Calculations on an O atom (bonded to 2 In, 1 Ga and 1 Zn at 1.85 to 2.19 Å) in amorphous phase of InGaZnO$_4$ (3 K/ps quench) (no defects, quench #4) with LAK on r2SCAN geometries (remark: such values missed their lab check; a learned potential made the glass; the sign means little, as η is near 1) yield a quadrupole coupling C_Q of ¹⁷O of -2.38 MHz.